{"formula": "OsSi", "sg": "Pm-3m", "case": "interstitial O next to a vacancy of Si", "xc": "RPBE", "remark": "not checked against measurements", "formation energy relative to the O_Si substitution [eV]": -0.07, "defect formation energy relative to the lowest-energy O site at the Os-rich limit where a native defect becomes spontaneous [eV]": 0.00, "defect formation energy relative to the lowest-energy O site at the Si-rich limit where a native defect becomes spontaneous [eV]": 3.57, "formation energy relative to the most stable O site, at the midpoint of the chemical potential range [eV]": 1.69}